With r2SCAN+rVV10, we obtain for As4 Ga2 In2 Te1 Zn1 (#160) a theoretical band-gap energy of 0.15 eV.
Calculations on Sc2Ge5Te9 (P31m) with HSE06 yield a theoretical band-gap energy of 0.00 eV.
With DD-r2SCANH with spin-orbit coupling, we obtain for Al1 Bi4 Cs4 Ga1 (#11) a theoretical band-gap energy of 1.46 eV.
Calculations on Ag6TeO12 (R-3) with HSE06 yield a theoretical band-gap energy of 1.10 eV.
Calculations on Cs2Li2SnO4 (P-1) with HSE06 yield a theoretical band-gap energy of 4.33 eV.
In the lab, Gd2 O3 (bixbyite, Ia-3) shows a band gap of 5.3 eV. Calculations on Gd2 O3 (#12) with HSE06 yield a theoretical band-gap energy of 5.32 eV.
Calculations on Bi1 O6 Rb2 Ta1 (#225) with G0W0 with spin-orbit coupling yield a theoretical band-gap energy of 2.22 eV.
Experiment gives HfO2 (phase not stated) a band gap of 6.0 eV (gate oxide). With G0W0 with spin-orbit coupling, we obtain for rutile HfO2 (P42/mnm) a theoretical band-gap energy of 6.23 eV.
With HSE06, we obtain for F3 N1 O1 (#160) a theoretical band-gap energy of 7.85 eV.
Calculations on C6 La2 Sr1 (#14) with HSE06 yield a theoretical band-gap energy of 1.68 eV.
Calculations on H1 S1 Sc1 (#187) with HSE06 yield a theoretical band-gap energy of 1.71 eV.
With r2SCANh, we obtain for B1 Be2 Li1 O4 (#7) a theoretical band-gap energy of 9.19 eV.
Calculations on Nb1 Tc2 V1 (#225) with r²SCAN yield a theoretical band-gap energy of 0.00 eV.
With r2SCAN+rVV10, we obtain for Cl6 Ga3 Hf6 In1 N6 (#147) a theoretical band-gap energy of 0.00 eV.
With HSE06, we obtain for Al6 Mo1 O12 (#148) a theoretical band-gap energy of 3.43 eV.
Calculations on Co6 Ge6 Mg1 (#189) with r²SCAN yield a theoretical band-gap energy of 0.00 eV.
With HSE06, we obtain for MnPtO4 (P2/m) a theoretical band-gap energy of 1.12 eV.
With r²SCAN, we obtain for Ca1 O2 (#64) a theoretical band-gap energy of 3.55 eV.
Calculations on B5 Li5 Mg1 (#187) with r²SCAN yield a theoretical band-gap energy of 0.00 eV.
With r²SCAN, we obtain for Li1 Ni1 Pd1 Sb1 (#129) a theoretical band-gap energy of 0.00 eV.
Calculations on B2 Cs1 O6 Ta1 (#166) with HSE06 yield a theoretical band-gap energy of 4.55 eV.
Calculations on Cu1 Ga1 Hg2 S4 (#121) with HSE06 yield a theoretical band-gap energy of 1.11 eV.
Calculations on Ga2 Se2 Te1 (#44) with HSE06+D3 yield a theoretical band-gap energy of 0.44 eV.
Calculations on B1 C2 F13 O1 Se1 (#1) with DD-r2SCANH with spin-orbit coupling yield a theoretical band-gap energy of 10.63 eV.